Calculated properties

HSE06 hybrid DFT gives Sn3Zn2SeSTe3 (Cm) (on the lattice of Pb3Zn2SeSTe3) a computed minimum direct band gap of 1.303 eV.